Computed values

a-InGaO (In:Ga = 1:2), Ga atom (with a share of the trapped electrons; neighbours O at 1.89, 1.92 and 2.04 Å; nearest metal Ga at 2.41 Å; 1.59 Å from the defect) at an O vacancy (charge 0; the missing O was bonded to 3 Ga; nearest metals Ga at 1.6 Å, Ga at 2.0 Å, Ga at 2.1 Å, In at 3.3 Å and Ga at 3.4 Å)
functional: r2SCAN
remark: such values missed their lab check; a learned potential made the glass; includes a lasting rearrangement of the glass
quadrupole coupling C_Q of ⁷¹Ga: -28.5 MHz
field-gradient asymmetry η: 0.61

amorphous In-Ga-Zn-O (In:Ga:Zn = 1:1:4), Ga atom (bonded to 4 O; 2.56 Å from the defect) at interstitial H (charge -1; as a hydroxyl; nearest metals Ga at 2.4 Å, Ga at 2.6 Å, Ga at 2.6 Å, Zn at 2.7 Å and Zn at 2.8 Å)
functional: r2SCAN
remark: such values missed their lab check; a learned potential made the glass; it may ionize in a larger cell; metals trap two of the electrons, and in HSE06 such forms are almost never as stable as charge +1; includes a lasting rearrangement of the glass
quadrupole coupling C_Q of ⁷¹Ga: -10.5 MHz
field-gradient asymmetry η: 0.50

amorphous In-Ga oxide (In:Ga = 1:5), Ga atom (bonded to 4 O; 3.86 Å from the defect) at an O vacancy holding one H (charge +1; as H on metal; the missing O was bonded to 3 Ga; nearest metals Ga at 1.5 Å, Ga at 1.9 Å, Ga at 3.4 Å, Ga at 3.6 Å and Ga at 3.6 Å)
functional: HSE06 on r2SCAN geometries
remark: such values missed their lab check; a learned potential made the glass; includes a lasting rearrangement of the glass
quadrupole coupling C_Q of ⁷¹Ga: 23.4 MHz

amorphous Ga-Zn oxide (Ga:Zn = 5:1), Ga atom (bonded to 5 O at 1.88 to 2.07 Å), defect-free, quenched sample 7
functional: HSE06 on r2SCAN geometries
remark: such values missed their lab check; a learned potential made the glass; the sign means little, as η is near 1
quadrupole coupling C_Q of ⁷¹Ga: -23.3 MHz